Simulation summary

We ran HSE06 on Al substituting for Ga in Ba2Pt5Ga4 [Fmmm] (1 in 12) and found that its density of states within about 0.4 eV of the Fermi level is 0.306 states/eV per atom.
We ran r²SCAN on CuAgSr [#119] and found that its density of states within about 0.4 eV of the Fermi level is 0.402 states/eV per atom.